Simulation summary

Mg<sub>4</sub>La<sub>2</sub>PtCu (Amm2), Mn substitutional on Cu (Mn<sub>Cu</sub>), 1 in 4 by PBEsol → density of electronic states g(E) within roughly 0.4 eV on either side of the Fermi level 0.626 states/eV per atom
Pt<sub>5</sub>SSe<sub>4</sub>Te<sub>5</sub> (P3m1) by r²SCAN+rVV10 → density of electronic states g(E) within roughly 0.4 eV on either side of the Fermi level 0.350 states/eV per atom
K2NiF4-type Sr<sub>2</sub>VO<sub>4</sub>, Co substitutional on vanadium (Co<sub>V</sub>), 1 in 5 by r²SCAN+rVV10 (remark: doubtful: the run may have ended in a false, metastable or unconverged electronic or spin state) → density of electronic states g(E) within roughly 0.4 eV on either side of the Fermi level 0.245 states/eV per atom, spin polarization near the Fermi level 32.62 %, net magnetic moment of the simulation cell (spin only) 5.914 Bohr magnetons, highest spin moment of any atom 2.809 Bohr magnetons
Ta<sub>2</sub>W<sub>3</sub>Si<sub>10</sub> (C2/m) by WC → density of electronic states g(E) within roughly 0.4 eV on either side of the Fermi level 0.234 states/eV per atom